crystal & symmetry & case & functional & remark & result \\
\hline
hexagonal-diamond Ge & - & substitutional platinum, 1 of 36 replaced & DFT (r2SCAN) & - & lattice constant a 4.000 Å; lattice constant c 6.591 Å; mean distance from the doped site to its 4 nearest neighbours 2.401 Å; change in volume per atom 0.120 % \\
tetragonal La$_{5}$Mg$_{4}$Ca (1 1 0) surface & #123 & 5.6 Å thick & hybrid DFT (HSE06) & - & calculated band gap 0.00 eV \\
rhombohedral Co$_{3}$Rh & #166 & nickel replacing cobalt (site 4 of 4), with 4.17% nickel & DFT (PBEsol) & - & density of states within about 0.4 eV of the Fermi level 1.287 states/eV per atom; spin polarisation near the Fermi level -36.41 %; net spin moment of the cell 42.92 μB; largest spin moment on one atom 1.779 μB \\
Ir3Rh5 & P4/mmm & (110) surface, 5.7 Å film & HISS & - & calculated band gap 0.00 eV \\
rhombohedral NbZr$_{3}$N$_{4}$ (11$\bar{2}$0) surface & #166 & 8.0 Å thick & DFT (r2SCAN) & - & work function 3.02 eV \\
cubic BaSi$_{2}$ & #212 & manganese replacing silicon, 1 of 16 replaced & PBEsol+SOC & doubtful: the moment doesn't fit the electron count, so bands are partly filled on this k-mesh & net spin moment of the cell 4.103 μB; largest spin moment on one atom 3.516 μB; largest orbital moment on one atom, in size 0.023 μB \\
trigonal AlFe$_{2}$ (0001) surface & #164 & 7.6 Å thick & hybrid DFT (HSE06) & - & calculated band gap 0.00 eV \\
hexagonal Pd$_{4}$LaCaGe$_{2}$ & #187 & aluminum replacing germanium, 1 of 8 replaced & DFT (PBEsol) & - & density of states within about 0.4 eV of the Fermi level 0.566 states/eV per atom \\
tetragonal NiPd$_{5}$ (1 1 0) surface & #123 & 5.8 Å thick & HISS & - & calculated band gap 0.00 eV \\
tetragonal Co$_{3}$IrRu$_{3}$Ta & #115 & neutral missing iridium atom, supercell of 32 atoms & vdW-DF3-opt2 & - & density of states within about 0.4 eV of the Fermi level 1.288 states/eV per atom \\
monoclinic Sn$_{3}$HfS$_{5}$Se$_{3}$ & #6 & isolated sheet, 2 monolayers & r²SCAN+rVV10+SOC & doubtful & ionization potential 6.29 eV \\
Hf4S3Se3Te2 & P3m1 & - & DFT-LDA & - & density of states within about 0.4 eV of the Fermi level 0.232 states/eV per atom \\
orthorhombic TiZrHf$_{2}$Ge$_{4}$O$_{16}$ & #25 & - & hybrid DFT (HSE06) & - & energy of mixing from HfTiGe2O8 and HfZrGe2O8 in the Imm2 structure 5.916 meV/atom \\
Rb2LiAsO4 & P21 & Sr substituting for Rb (7-fold site), 1 in 8 & r²SCAN+D4 & - & net spin moment of the cell 1 μB; largest spin moment on one atom 0.241 μB \\
ramsdellite TiO2 & Pnma & Zn substituting for Ti, 1 in 8 & DFT (r2SCAN) & - & net spin moment of the cell 2 μB; largest spin moment on one atom 0.547 μB \\
triclinic ordered ZnAs$_{1.25}$P$_{0.75}$ & #1 & - & DFT (r2SCAN) & - & calculated band gap 1.47 eV \\